Calculations on the Pb$_{\mathrm{Te}}$ (q = 0) defect (site 1 of 2) in Pb$_3$CdSeTe$_3$ [Pmmm, orthorhombic] (32-atom cell, from the pure elements) with SevenNet-0 (machine-learned potential) yield a formation energy of 1.15 eV.

In experiments on bulk Sc2Se3 (Fddd), the band gap is 2.13 eV. With HSE06, we obtain for the (010) Sc$_2$Se$_3$ surface [P2$_1$/m, monoclinic] (9.5 Å film) a calculated smallest direct gap of 2.207 eV.

With r2SCAN, we obtain for the F$_{\mathrm{i}}$ (q = 0) defect in TiMoS$_2$Se$_2$ [P3m1, trigonal] (24-atom cell) (remark: doubtful: the cell, or its vacuum, may be too small for this result) a density of states within about 0.4 eV of the Fermi level of 0.209 states/eV per atom.

With r2SCAN, we obtain for Al substituting for Ge in Mn2Ni3Ge [R-3m] (1 in 4) a lattice constant a of 4.818 Å, a lattice constant c of 11.26 Å, a mean distance from the doped site to its 6 nearest neighbours of 2.340 Å and a change in volume per atom of -0.196 %.